Calculated properties

Hf5TiNi4Zn2 intermetallic in I4/mmm, tetragonal | PET-OMat-S (machine-learned potential) | highest zone-centre vibration of the computed cell: 203.8 cm⁻¹
Cu2HgGeS3Se in Cm, monoclinic | DFT-PBEsol (remark: without LO-TO splitting) | highest zone-center phonon frequency: 357 cm⁻¹
TaRuCoZn in F-43m, (110) surface, 12.7 Å film | DFT-PBEsol | density of states within about 0.2 eV of the Fermi level: 0.538 states/eV per atom
NaH3O2 in Pbca, orthorhombic, 2D form, layer count 2 | MS1 | electron affinity: 0.9 eV
CoPt2Ni3 in Cm, (010) surface, 7.9 Å film | DFT-r2SCAN | surface energy: 2.2 J/m²
Y4InSnC2 (yttrium indium tin carbide) in P-6m2, hexagonal, In-site Pb, sublattice concentration 1/4 | DFT-r2SCAN (remark: doubtful) | substitution energy: -0.7 eV
ScIn2AlO6 (scandium indium aluminum oxide) in C2/m, monoclinic, O-site As (3-fold site), sublattice concentration 1/24 | DFT-HSE06 | lattice constant a: 9.515 Å | lattice constant b: 5.449 Å | lattice constant c: 5.218 Å | mean distance from the doped site to its 3 nearest neighbours: 2.477 Å | change in volume per atom: 5.426 %
InAlSe2 (indium aluminum selenide) in P-1, triclinic | DFT-HSE06 (remark: doubtful: it includes the strain energy of another functional's geometry) | formation energy: -0.8 eV per atom
TaNi3 intermetallic in P63/mmc, hexagonal, neutral missing Ni atom, supercell size: 24 atoms | DFT-HSE06 | density of states within about 0.4 eV of the Fermi level: 0.345 states/eV per atom
Zr3Pd4Sb4 (zirconium palladium antimonide) in P1, triclinic | HISS | density of states within about 0.4 eV of the Fermi level: 0.183 states/eV per atom
RuPdO4 (ruthenium palladium oxide), (010) slab, approximately 10 Å in thickness, {110}-oriented in the parent tetragonal frame, sulfur in place of the outermost oxygen | rMS-RPBEl | density of states within about 0.2 eV of the Fermi level: 0.802 states/eV per atom
Ca2MgZnN (calcium magnesium zinc nitride) in P4/mmm, tetragonal | DFT-HSE06 | volume: 21 Å³ per atom